Rb2NiIO6 [C2/m, no. 12] | r²SCAN | average net Bader charge per Rb atom: 0.90 e | average net Bader charge per Ni atom: 1.36 e | average net Bader charge per I atom: 3.49 e | average net Bader charge per O atom: -1.11 e
Li3TbAs2 [P-3m1, no. 164] | r²SCAN | per-atom electron population of the occupied Tb(5d) states: 2.0 | per-atom electron population of the occupied As(4s) states: 1.6 | centroid of the occupied As 4s PDOS (E_VBM = 0): -10.51 eV | per-atom electron population of the occupied As(4p) states: 4.5 | centroid of the occupied As 4p PDOS (E_VBM = 0): -2.44 eV